First-principles data

Compound	Symmetry	Functional	Result
Sc4C2SbSe	P-6m2	r2SCAN	⟨V_Bader⟩(Sc) 10.4 Å³; ⟨V_Bader⟩(C) 18.8 Å³; ⟨V_Bader⟩(Sb) 32.8 Å³; ⟨V_Bader⟩(Se) 25.9 Å³
RbBiCl₄	C2/c	r2SCAN+rVV10	computed Eg^dir (with SOC) 3.06 eV
Cr₂TiTe₄	Cm	r2SCAN	average partial charge on chromium by Bader partitioning 0.96 e; average partial charge on titanium by Bader partitioning 1.43 e; average partial charge on tellurium by Bader partitioning -0.84 e
Mg6InBi5	P-1	r2SCAN+rVV10	density of states at the Fermi energy 0.31 per eV per atom
RbMnICl2	P21/m	r2SCAN+U+rVV10	Mn spin moment magnitude (with SOC) 4.32 μ_B
Ce3YN4	Cmmm	r2SCAN	resistivity × MFP, worst axis 21.7 ×10⁻¹⁶ Ω m²; transport spin polarization -56 %
C₂₁H₂₄O₁₁	P1	r2SCAN+rVV10 shifted to the HSE06 gap	n(0) 1.62; optical permittivity ε_opt 2.63; index of refraction at 589 nm 1.65; static electronic birefringence 0.167; optical birefringence at 589 nm 0.200; Abbe's number 29
BaWN3	P21/c	r2SCAN	dNN(N–N) 1.35 Å; nearest-neighbour W–N distance 1.77 Å; nearest-neighbour Ba–N distance 2.83 Å
Ti₂Si₂AsSe	P4mm	r2SCAN	lightness in the CIE L*a*b* color space 77; a* (CIELAB colour) 0.00; CIE b* -1; metric chroma C*ab 1
Sr₂In₃Ge₂	C2/m	r2SCAN	elastic stiffness C44 32.7 GPa; elastic stiffness C55 15.4 GPa; elastic stiffness C66 22.8 GPa; elastic stiffness C15 1.6 GPa; elastic stiffness C25 -9.7 GPa; elastic stiffness C35 6.1 GPa
C₁₂H₂₀Cl₂ORuS	P1̄	r2SCAN+rVV10 shifted to the HSE06 gap	direct absorption edge (α = 1 μm⁻¹) 3.67 eV; computed onset energy in excess of the band gap Eg 0.05 eV; direct absorption edge (α = 10 μm⁻¹) 4.97 eV; 589 nm absorption coefficient due to k-conserving transitions 0.00 per μm; ideal solar cell efficiency η (thickness L = 0.5 μm, direct absorption) 0.6 %
C₄H₁₂Cl₃N₄O₂Rh	P1̄	r2SCAN+rVV10	effective hole mass 3° away from the [011̄] direction 5.1 m0; effective hole mass 4° away from the [011] direction 6.4 m0; effective hole mass along a direction tilted 4° from the normal to the b–c plane 16 m0
La₃ScSe₄	Cmmm	r2SCAN+rVV10	Vzz(Sc) -0.36 ×10²¹ V/m²; scandium electric field gradient (EFG) asymmetry parameter 0.01; unsigned quadrupole coupling constant (QCC) of Sc 1.92 MHz; highest zero-field quadrupole resonance frequency of the Sc nuclei 0.410 MHz
Hg2Sb3I	C2/c	r2SCAN+rVV10	⟨V_Bader⟩(Hg) 28.6 Å³; ⟨V_Bader⟩(Sb) 31.5 Å³; ⟨V_Bader⟩(I) 43.5 Å³
Ba₂ZnGe₂	C2/m	r2SCAN	reflectance at 450 nm 45 %; reflectance at 550 nm 42 %; reflectance at 633 nm 43 %; reflectance at 650 nm 42 %
LiLaGe₂	Pnma	r2SCAN	elastic stiffness C44 54.2 GPa; elastic stiffness C55 38.5 GPa; elastic stiffness C66 61.9 GPa